Calculated properties

[r²SCAN] TiN (Fm-3m), cleavage through a sheet of interstitial O in the (100) plane, 2.79 O per nm² or 1 per 4 primitive cells of the plane, neutral cell, cut between atomic planes 2.12 Å apart, with Ti and N outermost on both sides (remark: not checked against measurements): rigid ΔW_sep per O atom (doped minus pure crystal) = -2.29 eV, critical cleavage stress σc for rigid separation = 18.2 GPa, relative change in maximum cleavage stress compared with the pristine crystal = -43.3 %